{"compound": "trigonal LiTa2S4", "space_group": "No. 164", "system": "2D sheet, 2-layer", "method": "LDA", "density of states within about 0.2 eV of the Fermi level [states/eV per atom]": 0.379}